DFT (PBEsol) predicts that a neutral Si vacancy (site 7 of 9) in GeSi3 (space group P3m1) (36-atom cell) (remark: doubtful) has a net spin moment of the cell of 0.374 μB and a largest spin moment on one atom of 0.025 μB.

DFT (PBEsol) gives a neutral fluorine vacancy (site 4 of 5) in orthorhombic CaSr3HF7 (space group Amm2) (24-atom cell) a net spin moment of the cell of 1 μB and a largest spin moment on one atom of 0.041 μB.

r2SCAN meta-GGA gives a neutral palladium vacancy in tetragonal cesium tetrachloropalladate(II) (space group P4/mmm) (28-atom cell) a net spin moment of the cell of 2 μB and a largest spin moment on one atom of 0.211 μB.

DFT (PBEsol) gives an aluminum substitutional on germanium in hexagonal Ge3Si3N8 (space group P-6) (16.7% Al) (remark: doubtful: the moment doesn't fit the electron count, so bands are partly filled on this k-mesh) a net spin moment of the cell of 0.773 μB and a largest spin moment on one atom of 0.178 μB.

DFT (PBEsol) gives a neutral lithium vacancy (9-fold site) in a sheet of Li4OI2 (28-atom cell) (remark: doubtful: the moment doesn't fit the electron count, so bands are partly filled on this k-mesh) a net spin moment of the cell of 0.769 μB and a largest spin moment on one atom of 0.219 μB.

DFT-LDA gives an indium substitutional on lead in rock-salt lead sulfide (1 in 16) (remark: doubtful) a net spin moment of the cell of 0.403 μB and a largest spin moment on one atom of 0.067 μB.

HSE06 hybrid DFT predicts that a phosphorus substitutional on selenium (next to 3 Hf) in trigonal TiHfS2Se2 (space group P3m1) (1 in 8) (remark: doubtful) has a net spin moment of the cell of 0.001 μB and a largest spin moment on one atom of 0.000 μB.

DFT (PBE) gives Pb substituting for In in a sheet of InSe (1 in 18) (remark: doubtful: the moment doesn't fit the electron count, so bands are partly filled on this k-mesh) a net spin moment of the cell of 0.500 μB and a largest spin moment on one atom of 0.052 μB.

rev-vdW-DF2 predicts that a neutral molybdenum vacancy (next to 3 S and 3 Te) in trigonal Mo2STe3 (space group P3m1) (24-atom cell) (remark: doubtful) has a net spin moment of the cell of 0.374 μB and a largest spin moment on one atom of 0.064 μB.

DFT (PBE) gives a neutral Ge vacancy (next to 1 Ge and 3 Si) in SiGe (space group Cm) (36-atom cell) (remark: doubtful) a net spin moment of the cell of 0.250 μB and a largest spin moment on one atom of 0.046 μB.

PBE+D3(BJ) gives a neutral Se-on-Mo antisite (site 2 of 2) in W2Mo2SSe7 (space group P3m1) (36-atom cell) a net spin moment of the cell of 0.100 μB and a largest spin moment on one atom of 0.033 μB.

DFT-LDA predicts that Nb substituting for Mo in WMoSTe3 (space group P3m1) (1 in 4) (remark: doubtful) has a net spin moment of the cell of 0.001 μB and a largest spin moment on one atom of 0.000 μB.